Calculated properties

H$_{2}$/Ni(111), clean surface, associative (non-dissociative) adsorption at 1.20 nm⁻² | RPBE (remark: partly dissociated, with a bond stretched by over 18%; at best metastable, as a reacted form is lower in r2SCAN+rVV10) | shortest bond length between an H atom of the adsorbate and an Ni atom of the surface 1.61 angstrom
atomic H adsorbed on Al/Ni-terminated NiAl(110) precovered with 4.9 Al(CH3) per nm², 1.64 nm² cell | rev-vdW-DF2 | closest H(ads)–Ni(surf) contact 1.71 angstrom | closest H(ads)–Al(surf) contact 2.02 angstrom